HSE06 on r2SCAN+rVV10 geometries run on WS2/α-In2Se3 heterostructure (monolayer on polar monolayer), √7×√7 on 2×2 cells, rotated by 19°, the polar layer strained to fit, the polar layer's dipole away from WS2, which lies on its sixfold side (remark: not checked against measurements) finished: WS2 VB edge position relative to E_vac below the polar layer = -4.962 eV, CBM offset ΔE_CBM of WS2 referenced to the polar layer = 1.780 eV, WS2 CB edge vs. vacuum below the polar layer = -2.643 eV